Calculated properties

Crystal & Case & Theory & Remark & Thermochemical threshold Eth(0 K) [eV] \\
\hline
the gas-phase dissociative ionization e⁻ + Si(OMe)3(OtBu) → Si(OMe)2(OtBu) + OCH3⁺ (rearranged) + 2 e⁻ & - & B2GP-PLYP-D3(BJ)//ωB97X-D3(BJ) & not checked against measurements & 12.50 \\
the gas-phase ion-pair formation e⁻ + ReOF4 → ReOF3⁺ + F⁻ + e⁻ & - & ωB97M-V//ωB97X-D3(BJ) & not checked against measurements & 11.04 \\
gas-phase dissociative electron attachment e⁻ + SiCl2(SMe2) → SiCl(SMe2) + Cl⁻ & - & PBE0-D3(BJ)//ωB97X-D3(BJ) & not checked against measurements & 0.69 \\
e + CdS → Cd+ + S- + e (ion-pair production, gas phase) & - & r2SCAN-D4//ωB97X-D3(BJ) & not checked against measurements & 7.90 \\
the gas-phase ion-pair formation e⁻ + W(C6H6) → W⁻ + C6H6⁺ + e⁻ & - & B2GP-PLYP-D3(BJ)//ωB97X-D3(BJ) & not checked against measurements; a ground state's spin is unsure & 10.62 \\
gas-phase dissociative ionization e⁻ + GaMeF2 → GaF2⁺ + CH3 + 2 e⁻ & - & ωB97M-V//ωB97X-D3(BJ) & not checked against measurements & 12.58 \\
gas-phase dissociative ionization e⁻ + tBuCl → tBu + Cl⁺ + 2 e⁻ & parent molecule: tert-butyl chloride & PBE0-D3(BJ)//ωB97X-D3(BJ) & - & 16.44 \\
gas-phase dissociative ionization e⁻ + As(tBu) → As + tBu⁺ + 2 e⁻ & - & PBE0-D3(BJ)//ωB97X-D3(BJ) & not checked against measurements & 8.77 \\
gas-phase dissociative electron attachment e⁻ + MoCp(CO)(NO) → MoCp(CO)⁻ + NO & - & r2SCAN-D4//ωB97X-D3(BJ) & not checked against measurements; a ground state's spin is unsure & 2.82 \\
gas-phase dissociative ionization e⁻ + Hf(MeCp)Me → HfMe⁺ + MeCp + 2 e⁻ & - & PBE0-D3(BJ)//ωB97X-D3(BJ) & not checked against measurements & 10.65 \\
the gas-phase dissociative electron attachment e⁻ + SiF3(NH2) → SiF2(NH2)⁻ + F & - & CCSD(T)//ωB97X-D3(BJ) & not checked against measurements & 5.38 \\
electron-impact cracking of HfHCl3 gas to HfCl3⁺ + H + 2e⁻ & - & CCSD(T)//ωB97X-D3(BJ) & not checked against measurements & 11.05 \\
gas-phase ion-pair formation e⁻ + Mo(C4H6) → Mo⁻ + 1,3-C4H6⁺ + e⁻ & ligand: butadiene & PBE0-D3(BJ)//ωB97X-D3(BJ) & not checked against measurements; a ground state's spin is unsure & 9.51 \\
gas-phase electron-impact dissociative ionization Pt(PF3)4 + e⁻ → PF3⁺ + Pt(PF3)3 + 2e⁻ & - & ωB97M-V//ωB97X-D3(BJ) & not checked against measurements & 12.66 \\
e + HfCl2(NH3) → NH3 + HfCl2+ + 2e (dissociative ionization, gas phase) & - & CCSD(T)//ωB97X-D3(BJ) & not checked against measurements & 8.38 \\
electron-impact cracking of CH2Cl gas to CH2⁺ + Cl + 2e⁻ & - & CCSD(T)//ωB97X-D3(BJ) & not checked against measurements & 14.33 \\
dissociative attachment of a free electron to NSi2H6 (gas phase, products SiH3NSiH2⁻ and H) & parent molecule: disilylaminyl radical & B2GP-PLYP-D3(BJ)//ωB97X-D3(BJ) & not checked against measurements & 0.67 \\
gas-phase ion-pair formation e⁻ + Hacac → CH3C(O)CHC(CH2)OH⁺ (rearranged) + H⁻ + e⁻ & parent molecule: acetylacetone (enol) & B2GP-PLYP-D3(BJ)//ωB97X-D3(BJ) & not checked against measurements & 11.85 \\
gas-phase dissociative electron attachment e⁻ + Si(NMe2)3(NEtMe) → Si(NMe2)3 + NEtMe⁻ & - & r2SCAN-D4//ωB97X-D3(BJ) & not checked against measurements & 3.29 \\
gas-phase dissociative ionization e⁻ + GaMe2(OtBu) → GaMe2⁺ + OtBu + 2 e⁻ & - & ωB97M-V//ωB97X-D3(BJ) & not checked against measurements & 9.99 \\
dissociative electron attachment to gas-phase OsF6 yielding F⁻ and OsF5 & - & r2SCAN-D4//ωB97X-D3(BJ) & not checked against measurements & 0.67 \\
the gas-phase ion-pair formation e⁻ + GeHF3 → GeF3⁺ + H⁻ + e⁻ & - & PBE0-D3(BJ)//ωB97X-D3(BJ) & not checked against measurements & 13.04 \\
gas-phase dissociative ionization e⁻ + Zr(OMe)4 → Zr(OMe)3 + OCH3⁺ (rearranged) + 2 e⁻ & - & r2SCAN-D4//ωB97X-D3(BJ) & not checked against measurements & 12.04 \\
gas-phase dissociative electron attachment e⁻ + SbMe2(iPr) → SbMe2⁻ + iPr & - & CCSD(T)//ωB97X-D3(BJ) & not checked against measurements & 1.38 \\
gas-phase dissociative ionization e⁻ + LaMeCl2 → LaMeCl + Cl⁺ + 2 e⁻ & - & B2GP-PLYP-D3(BJ)//ωB97X-D3(BJ) & not checked against measurements & 18.12 \\
gas-phase dissociative ionization e⁻ + GeMeF3 → GeF3⁺ + CH3 + 2 e⁻ & - & CCSD(T)//ωB97X-D3(BJ) & not checked against measurements & 13.79 \\
gas-phase reaction e + SnO → O⁺ + Sn + 2e & - & r2SCAN-D4//ωB97X-D3(BJ) & not checked against measurements; an atom's spin-orbit lowering may be too small & 19.13 \\
gas-phase dissociative ionization e⁻ + Mo(NtBu)2Cl2 → Mo(NtBu)Cl2 + NtBu⁺ (rearranged) + 2 e⁻ & - & ωB97M-V//ωB97X-D3(BJ) & not checked against measurements; the double hybrid and the other functionals disagree & 10.19 \\
gas-phase dissociative ionization e⁻ + Mg(NH2)(OtBu) → Mg(OtBu) + NH2⁺ + 2 e⁻ & - & B2GP-PLYP-D3(BJ)//ωB97X-D3(BJ) & not checked against measurements & 14.58 \\
gas-phase dissociative ionization e⁻ + Mo(NtBu)F → MoF⁺ + NtBu + 2 e⁻ & - & B2GP-PLYP-D3(BJ)//ωB97X-D3(BJ) & not checked against measurements & 13.03 \\
the gas-phase ion-pair formation e⁻ + SiH3(CF3) → SiH3⁺ + CF3⁻ + e⁻ & - & CCSD(T)//ωB97X-D3(BJ) & not checked against measurements & 9.97 \\
the gas-phase ion-pair formation e⁻ + SiF3(NCO) → SiF3⁺ + NCO⁻ + e⁻ & - & CCSD(T)//ωB97X-D3(BJ) & not checked against measurements & 11.03 \\